DFT results

RbKPdBr4 [Pmmm], Cl dopant on a Br site, 1 in every 16 substituted | r2SCAN+SOC | substitution energy -0.27 eV